DFT results

RPBE ΔSCF on r2SCAN+rVV10 geometries gives a surface Ta atom (bonded to 10 Ta, and to Cl and Hf of the adsorbate; 0.1 Å below the adsorbate-free surface's top heavy atom; one of 2 alike) beside intact adsorbed HfCl4 on bare Ta(110) surface (coverage = 0.81/nm2) (remark: its lab check passed, but had no case like this; partly dissociated, with a bond stretched by over 18%) a Ta 4f7/2 BE (vs. EF, one-point calibration to experiment) of 21.69 eV and a binding energy offset of the tantalum 4f7/2 photoemission peak from the substrate's own peak of 0.12 eV.
RPBE ΔSCF on r2SCAN+rVV10 geometries gives a surface Ta atom (bonded to 5 N, and to N of the adsorbate; 0.5 Å below the adsorbate-free surface's top heavy atom; one of 3 alike) beside intact adsorbed Zr(NEtMe)4 on uncovered, distorted (100) face of TaN in its cubic phase (coverage = 0.65/nm2) (remark: its lab check passed, but had no case like this; the thin slab distorts; the surface is metastable, as it has a lower form; the slab is probably too thin, so it may be 0.4 eV off; its calibration, in a metal, may not carry over) a Ta 4f7/2 BE (vs. EF, one-point calibration to experiment) of 23.82 eV.